{"formula": "Rb2NbCl6", "sg": "Fm-3m", "case": "S(Cl), 1 out of 24", "xc": "GGA-PBEsol", "substitution energy [eV]": 0.7}
{"formula": "TiMnRuSn(110) slab", "sg": "F-43m", "case": "8.7 Å thick film", "xc": "DFT-LDA", "remark": "doubtful: it includes the strain energy of another functional's geometry", "specific surface energy [J m⁻²]": 2.1}
{"formula": "MgS", "sg": "P42/mnm", "xc": "r²SCAN", "E_f [eV/atom]": -1.6, "experimental value": "MgS (niningerite, Fm-3m): formation enthalpy -348 kJ/mol, or -1.8 eV/atom (298.15 K)"}
{"formula": "Sr3Ca4", "case": "(101) film, about 9 Å thick ({710} on the underlying cubic axes), with Ba for the outermost Ca", "xc": "rev-vdW-DF2", "workfunction [eV]": 2.4}
{"formula": "InMnF3(100) slab", "sg": "Ama2", "case": "8.1 Å thick film", "xc": "HSE", "remark": "not the ground state", "largest local magnetic moment (spin contribution) [μB]": 4.338}
{"formula": "hexagonal Pd2Ge", "xc": "rev-vdW-DF2", "DOS near E_F (about ±0.4 eV) [states/eV per atom]": 0.258}
{"formula": "Ti6CN2O3(100) slab", "sg": "C2/m", "case": "19.1 Å thick film", "xc": "MACE-MPA-0 (machine-learned potential)", "specific surface energy [J m⁻²]": 1.2}
{"formula": "MgRu4FeGa2", "sg": "P4/mmm", "case": "Al(Ga) (14-fold site), 1 out of 8", "xc": "GGA-PBEsol", "remark": "not the ground state", "DOS near E_F (about ±0.4 eV) [states/eV per atom]": 0.834, "DOS spin polarization near E_F [%]": 8.02, "cell spin magnetic moment [μB]": 9.248, "largest local magnetic moment (spin contribution) [μB]": 2.348}
{"formula": "Cs3RbSc4S8", "sg": "R3m", "xc": "GGA-PBEsol", "θ_D from elastic constants [K]": 310.2}
{"formula": "Co2AlGa", "sg": "Fm-3m", "xc": "r²SCAN", "DOS near E_F (about ±0.4 eV) [states/eV per atom]": 0.502}
{"formula": "Rb2CaBr4(001) slab", "sg": "C2/m", "case": "8.1 Å thick film", "xc": "r²SCAN", "specific surface energy [J m⁻²]": 0.2}
{"formula": "KFeSe2", "sg": "C2/c", "case": "Ti(Fe), 1 out of 8", "xc": "r²SCAN", "substitution energy [eV]": -2.1}
{"formula": "Al4Zr2C5", "sg": "C2/m", "case": "Hg(Al) (site 1 of 2), 1 out of 12", "xc": "r²SCAN", "substitution energy [eV]": 5.8}
{"formula": "Ru5Pt2", "sg": "Immm", "xc": "GGA-PBEsol", "θ_D from elastic constants [K]": 481.0}
{"formula": "NiZnGeO4", "sg": "Cmcm", "xc": "HSE", "remark": "not the ground state", "computed widest DOS gap near the Fermi level E_F [eV]": 3.454, "computed energy gap between occupied and unoccupied states [eV]": 3.454, "largest local magnetic moment (spin contribution) [μB]": 1.763}
{"formula": "Ti3W4", "case": "slab model of the (0001) surface, roughly 13 Å in thickness, corresponding to a {111} face of the cubic parent", "xc": "r²SCAN", "DOS near E_F (about ±0.2 eV) [states/eV per atom]": 0.795}
{"formula": "Ga4Al4TeSe3S4", "sg": "P3m1", "xc": "HSE06+D3", "ΔE_mix vs. P3m1 GaAlTeS and P3m1 GaAlSeS [meV atom⁻¹]": 1.047}
{"formula": "La2NiAgZn(010) slab", "sg": "P21/m", "case": "6.7 Å thick film", "xc": "HISS+SOC", "computed band-gap energy [eV]": 0.0}
{"formula": "V2FeIr9", "sg": "P4/mmm", "case": "v(Ir)× (site 1 of 4), simulation box of 48 atoms", "xc": "BEEF-vdW", "remark": "not the ground state", "DOS near E_F (about ±0.4 eV) [states/eV per atom]": 0.804, "DOS spin polarization near E_F [%]": 4.61, "cell spin magnetic moment [μB]": 13.33, "largest local magnetic moment (spin contribution) [μB]": 2.819}
{"formula": "Sc4AsTe3(100) slab", "sg": "I4/mmm", "case": "11.4 Å thick film", "xc": "GGA-PBEsol", "workfunction [eV]": 3.5}
{"formula": "AlGaTeSe4", "sg": "I-4", "xc": "PBEsol+D3(BJ)", "polycrystalline transverse sound velocity [km s⁻¹]": 2.272, "θ_D from elastic constants [K]": 259.4}
{"formula": "LaPtPdIn", "sg": "R3m", "xc": "r²SCAN", "computed band-gap energy [eV]": 0.0}
{"formula": "MgCo6P4", "sg": "P-6m2", "case": "As(P) (9-fold site), 1 out of 12", "xc": "r2SCAN+rVV10", "DOS near E_F (about ±0.4 eV) [states/eV per atom]": 0.552}
{"formula": "α-BeO", "case": "In(Be), 1 out of 18", "xc": "HSE", "computed widest DOS gap near the Fermi level E_F [eV]": 4.905, "computed energy gap between occupied and unoccupied states [eV]": 0.725, "cell spin magnetic moment [μB]": 1, "largest local magnetic moment (spin contribution) [μB]": 0.337, "experimental value": "undoped BeO (wurtzite, P63mc): band gap 10.63 eV (77 K, direct)"}
{"formula": "fergusonite LuNbO4", "sg": "C2/c", "case": "(110) surface, 4.7 Å film", "xc": "r²SCAN", "computed band-gap energy [eV]": 4.3}
{"formula": "NaAgIn2Te4", "sg": "I-42m", "xc": "GGA-PBEsol", "remark": "doubtful: the gap is so narrow that the bands may be inverted", "electron effective mass [m₀]": 0.05}
{"formula": "PdCuAl2", "sg": "Fm-3m", "xc": "mTASK", "DOS near E_F (about ±0.2 eV) [states/eV per atom]": 0.180, "average band velocity magnitude at E_F [10⁵ m/s]": 13.35}
{"formula": "hexagonal YGaO3", "sg": "P63cm", "xc": "evGW0@r2SCAN", "computed widest DOS gap near the Fermi level E_F [eV]": 5.278, "computed energy gap between occupied and unoccupied states [eV]": 5.278}
{"formula": "SrAgCu(100) slab", "sg": "I-4m2", "case": "4.3 Å thick film", "xc": "HISS", "remark": "doubtful: it includes the strain energy of another functional's geometry", "specific surface energy [J m⁻²]": 0.7}
{"formula": "FePd2Cu(100) slab", "sg": "I4/mmm", "case": "5.8 Å thick film", "xc": "PET-OMat-S (machine-learned potential)", "specific surface energy [J m⁻²]": 1.7}
{"formula": "MgCdZn2O4", "sg": "P-42m", "case": "Bi(Mg), 1 out of 4", "xc": "GGA-PBEsol", "substitution energy [eV]": 4.2}
{"formula": "U3H2O10", "sg": "P-1", "case": "F(O) (site 5 of 5), 1 out of 20", "xc": "GGA-PBEsol", "cell spin magnetic moment [μB]": 1, "largest local magnetic moment (spin contribution) [μB]": 0.504}